Simulation summary

At the hybrid DFT (HSE06) level, a (001)-oriented Cs5AuBr4 surface in I4/mmm, tetragonal (18.0 Å thick) shows an E_vac − E_CBM of 1.61 eV.
At the SCAN+rVV10 level, a (10-10)-oriented MgCN2 surface in R-3m, rhombohedral (7.5 Å thick) shows an E_vac − E_CBM of 3.71 eV.
According to DFT (LDA), a (110)-oriented Pb2HgO2Cl2 surface in C2/m, monoclinic (11.0 Å thick) has an E_vac − E_CBM of 3.80 eV.
According to r2SCAN+rVV10, the (001) surface of Bi2SSe2 in Pnma (11.5 Å film) has an E_vac − E_CBM of 4.20 eV.
At the hybrid DFT (HSE06) level, a (11-20)-oriented BaCdOS surface in P63mc, hexagonal (8.3 Å thick) shows an E_vac − E_CBM of 2.04 eV.
At the DFT-PBEsol level, the (100) surface of Cs2SnCl2I2 in I4/mmm (5.5 Å film) shows an E_vac − E_CBM of 2.46 eV.
At the PBEsol+D3 level, a sheet of LuInI6 in C2 (2 layers) shows an E_vac − E_CBM of 4.67 eV.
According to hybrid DFT (HSE06), a (010)-oriented HgIn2PbCl4 surface in C2/m, monoclinic (6.5 Å thick) has an E_vac − E_CBM of 3.19 eV.
At the WC level, a (110)-oriented Pb4SnS5 surface in I4/m, tetragonal (19.7 Å thick) shows an E_vac − E_CBM of 3.61 eV.
According to DFT-PBEsol, a (10-10)-oriented CdSn3Se4 surface in R-3m, rhombohedral (3.6 Å thick) has an E_vac − E_CBM of 4.45 eV.
According to hybrid DFT (HSE06), a (110)-oriented ordered AlP0.5Sb0.5 surface in I-42d, tetragonal (8.2 Å thick) has an E_vac − E_CBM of 4.10 eV.
At the DFT (r2SCAN) level, a (010)-oriented ScPdP surface in Pnma, orthorhombic (7.6 Å thick) shows an E_vac − E_CBM of 3.78 eV.
At the HISS level, a (100)-oriented YFeF6 surface in C2/m, monoclinic (13.1 Å thick) shows an E_vac − E_CBM of 6.94 eV.
At the HSEsol level, a (110)-oriented Pb2SnS3 surface in Pmmn, orthorhombic (11.7 Å thick) shows an E_vac − E_CBM of 3.38 eV.
According to N12-SX, a (010)-oriented Mg2Nb2O7 surface in C2/m, monoclinic (8.7 Å thick) has an E_vac − E_CBM of 2.61 eV.
At the HSE12s level, a (100)-oriented Cs2VCl4Br2 surface in I4/mmm, tetragonal (11.0 Å thick) shows an E_vac − E_CBM of 5.31 eV.